{"formula": "freestanding (110)-oriented Hf0.5Zr0.5O2 thin film 8 cation layers thick, cut from the ferroelectric orthorhombic Pca2_1 phase", "case": "polarization along c, alternating Hf and Zr planes, 3 O replaced by NH per 37 Å² cell on each surface", "xc": "one-shot HSE06 on r2SCAN+rVV10 orbitals and geometries", "remark": "this method missed its lab check; sensitive to the arrangement of H; the k-mesh can miss a band edge", "ionization energy (IE) from the bulk VBM to the mean vacuum level of the two faces [eV]": 6.92}
{"formula": "substrate-free HfO2 film 8 cation layers thick, cut parallel to the (101) plane of the monoclinic P21/c crystal", "case": "clean slab", "xc": "r2SCAN+rVV10", "remark": "the same calculation in HSE06 missed its lab check; the k-mesh can miss a band edge", "ionization energy (IE) from the bulk VBM to the mean vacuum level of the two faces [eV]": 6.31}